Calculated properties

At the PBE0-D3(BJ) on r²SCAN+rVV10 geometries level, the reaction Si-O + HF → Si-F + H-O of one molecule with one Si-O bond in Si₄O₅N₂ in non-crystalline form (one representative site, d(Si–O) = 1.59 Å, ∠Si–O–Si = 128°, attacked Si bound to 4 O, leaving O to 2 Si) (remark: a learned potential made the glass; the attacked bond doesn't fully break; a higher saddle may lie on the way) shows a calculated HOMO–LUMO gap of the transition-state cell at Γ of 6.71 eV.

According to harmonic transition-state theory on r²SCAN+rVV10//rev-vdW-DF2, the reaction CHCHC(CC)CHCHCC* → CCHC(CC)CHCHCC* + H* on Ru(0001) (remark: the same calculation in rev-vdW-DF2 missed its lab check on barriers) has a log10 k_f(200 °C) in s⁻¹ of 8.8, a log10 k_f(300 °C) in s⁻¹ of 9.6, a log10 k_f(400 °C) in s⁻¹ of 10.2 and a log₁₀(k_−1/s⁻¹), reverse step, per site with θ = 1 for each reacting adsorbate, T = 300 °C of 5.6.